Simulation summary

formula, symmetry, system, theory, remark, result
Ir, "Fm3̄m, cubic", "cleavage along the (210) plane, bulk interplanar distance at the cut d = 0.86 Å", r2SCAN, -, "rigid separation energy (at a rigid opening of 1.05 Å) 3.584 J/m²; rigid separation energy (at a rigid opening of 1.4 Å) 4.647 J/m²; rigid separation energy (at a rigid opening of 1.9 Å) 5.775 J/m²; rigid separation energy (at a rigid opening of 2.6 Å) 6.614 J/m²; rigid separation energy (at a rigid opening of 3.6 Å) 7.028 J/m²; rigid separation energy (rigidly separated, far apart) 7.150 J/m²"
ZrAl3, I4/mmm, "cleavage on the (101) plane, D023 structure, cut between atomic planes 0.49 Å apart, with Al outermost on both sides", r2SCAN, -, rigid separation energy (at a rigid opening of 0.15 Å) 0.092 J/m²; rigid separation energy (at a rigid opening of 0.3 Å) 0.323 J/m²; rigid separation energy (at a rigid opening of 0.45 Å) 0.641 J/m²; rigid separation energy (at a rigid opening of 0.6 Å) 1.005 J/m²; rigid separation energy (at a rigid opening of 0.67 Å) 1.181 J/m²; rigid separation energy (at a rigid opening of 0.8 Å) 1.505 J/m²
NiGa, Pm-3m, "cleavage on the (110) plane, cut between atomic planes 2.03 Å apart, with Ni and Ga outermost on both sides", r2SCAN, -, "rigid separation energy (at a rigid opening of 1.4 Å) 2.127 J/m²; rigid separation energy (at a rigid opening of 1.9 Å) 2.414 J/m²; rigid separation energy (at a rigid opening of 2.6 Å) 2.584 J/m²; rigid separation energy (at a rigid opening of 3.6 Å) 2.666 J/m²; rigid separation energy (rigidly separated, far apart) 2.697 J/m²"
BeSe, "F4̄3m, cubic", "cleavage along the (111) plane, split across an interplanar gap of 2.24 Å, exposing beryllium on one face and selenium on the opposite face", r2SCAN, -, rigid separation energy (at a rigid opening of 1.05 Å) 1.628 J/m²; rigid separation energy (at a rigid opening of 1.4 Å) 2.177 J/m²; rigid separation energy (at a rigid opening of 1.9 Å) 2.792 J/m²; rigid separation energy (at a rigid opening of 2.6 Å) 3.266 J/m²; rigid separation energy (at a rigid opening of 3.6 Å) 3.529 J/m²
IrAl3, P63/mmc, "cleavage on the (0001) plane, Na3As-type structure, cut between atomic planes 1.24 Å apart, with Al outermost on both sides", r2SCAN, r2SCAN probably overstates the clean faces' magnetism, "rigid separation energy (at a rigid opening of 1.05 Å) 2.014 J/m²; rigid separation energy (at a rigid opening of 1.4 Å) 2.483 J/m²; rigid separation energy (at a rigid opening of 1.9 Å) 2.844 J/m²; rigid separation energy (at a rigid opening of 2.6 Å) 3.053 J/m²; rigid separation energy (at a rigid opening of 3.6 Å) 3.181 J/m²; rigid separation energy (rigidly separated, far apart) 3.206 J/m²"
Rh, "Fm3̄m, cubic", "brittle cleavage on a (111) plane containing an interstitial hydrogen layer, 8.0 H atoms/nm² (1 per 2 primitive surface cells), charge-neutral supercell, cleaved between atomic layers 2.19 Å apart", r2SCAN, -, rigid separation energy (at a rigid opening of 0.25 Å) 0.375 J/m²; rigid separation energy (at a rigid opening of 0.45 Å) 0.931 J/m²; rigid separation energy (at a rigid opening of 0.65 Å) 1.499 J/m²; rigid separation energy (at a rigid opening of 0.9 Å) 2.114 J/m²; rigid separation energy (at a rigid opening of 1.4 Å) 2.930 J/m²; rigid separation energy (at a rigid opening of 2.2 Å) 3.470 J/m²
Ru, P63/mmc, "cleavage on the (11-22) plane, cut between atomic planes 1.14 Å apart", r2SCAN, -, "rigid separation energy (at a rigid opening of 1.05 Å) 3.758 J/m²; rigid separation energy (at a rigid opening of 1.4 Å) 4.816 J/m²; rigid separation energy (at a rigid opening of 1.9 Å) 5.846 J/m²; rigid separation energy (at a rigid opening of 2.6 Å) 6.619 J/m²; rigid separation energy (at a rigid opening of 3.6 Å) 7.016 J/m²; rigid separation energy (rigidly separated, far apart) 7.147 J/m²"
Pd₂Si, "P6̄2m, hexagonal", "cleavage along the (101̄0) plane, Fe₂P prototype, cleavage between planes spaced 1.49 Å, asymmetric terminations: Pd and Si on one surface, Pd only on the other", r2SCAN, -, "rigid separation energy (at a rigid opening of 1.4 Å) 2.671 J/m²; rigid separation energy (at a rigid opening of 1.9 Å) 3.194 J/m²; rigid separation energy (at a rigid opening of 2.6 Å) 3.545 J/m²; rigid separation energy (at a rigid opening of 3.6 Å) 3.705 J/m²; rigid separation energy (rigidly separated, far apart) 3.750 J/m²"
NbAs, "I4₁md, tetragonal", "cleavage along the (001) plane, NbAs-type, cleaved between atomic layers 1.97 Å apart to give Nb- and As-terminated surfaces", r2SCAN, r2SCAN probably overstates the clean faces' magnetism, rigid separation energy (at a rigid opening of 0.15 Å) 0.118 J/m²; rigid separation energy (at a rigid opening of 0.3 Å) 0.412 J/m²; rigid separation energy (at a rigid opening of 0.45 Å) 0.806 J/m²; rigid separation energy (at a rigid opening of 0.6 Å) 1.243 J/m²; rigid separation energy (at a rigid opening of 0.8 Å) 1.815 J/m²; rigid separation energy (at a rigid opening of 1.05 Å) 2.442 J/m²
Hf, "P6₃/mmc, hexagonal", "cleavage along the (0001) plane, bulk interplanar distance at the cut d = 2.52 Å", r2SCAN, r2SCAN probably overstates the clean faces' magnetism, "rigid separation energy (at a rigid opening of 1.4 Å) 2.387 J/m²; rigid separation energy (at a rigid opening of 1.9 Å) 3.109 J/m²; rigid separation energy (at a rigid opening of 2.6 Å) 3.663 J/m²; rigid separation energy (at a rigid opening of 3.6 Å) 3.974 J/m²; rigid separation energy (rigidly separated, far apart) 4.050 J/m²"
AlN, P63mc, "cleavage through a sheet of Ge on Al sites in the (10-10) plane, wurtzite structure, 1.62 Ge per nm² or 1 per 4 primitive cells of the plane, neutral cell, cut between atomic planes 1.79 Å apart, with Al and N outermost on both sides", r2SCAN, -, "rigid separation energy (rigidly separated, far apart) 5.270 J/m²"
Cu, "Fm3̄m, cubic", "(100) cleavage with Ag replacing Cu atoms at the fracture plane, 3.92 Ag atoms/nm² (1 per 4 primitive surface cells), charge-neutral supercell, cleaved between atomic layers 1.79 Å apart", r2SCAN, -, "rigid separation energy (at a rigid opening of 2.2 Å) 2.876 J/m²; rigid separation energy (rigidly separated, far apart) 3.188 J/m²"